{"compound": "Al3 Mn1 Ni2 Ti3", "space_group": "P-62m, No. 189", "method": "r2SCAN meta-GGA", "remark": "metallic, and in good metals electrons carry most of the heat", "B/G": 2.47, "longitudinal sound velocity v_L [km s⁻¹]": 6.50, "transverse wave speed c_T [km s⁻¹]": 3.33, "average sound speed v_avg [km s⁻¹]": 3.74, "Debye characteristic temperature [K]": 462, "minimum lattice thermal conductivity [W/(m K)]": 1.3}
{"compound": "Li1 Rb2 S4 V1", "space_group": "Fddd, No. 70", "method": "r2SCAN+rVV10", "B/G": 1.92, "longitudinal sound velocity v_L [km s⁻¹]": 3.39, "transverse wave speed c_T [km s⁻¹]": 1.88, "average sound speed v_avg [km s⁻¹]": 2.09, "Debye characteristic temperature [K]": 208, "minimum lattice thermal conductivity [W/(m K)]": 0.44}